When Nd₂Zn₅Pb [Cmcm] is calculated with r²SCAN, the density of states at the Fermi energy including spin-orbit interaction is 0.40 per eV per atom.
When Ag2IrO5 [C2/c] is calculated with r²SCAN, the density of states at the Fermi energy including spin-orbit interaction is 0.38 per eV per atom.
We ran r²SCAN on PdAu [Pm3̄m] and found that its density of states at the Fermi energy including spin-orbit interaction is 0.64 per eV per atom.
When Mg₂NiIr₃Si₄ [P4̄m2] is calculated with r²SCAN, the density of states at the Fermi energy including spin-orbit interaction is 0.38 per eV per atom and the cohesive energy with SOC is 5.22 eV atom⁻¹.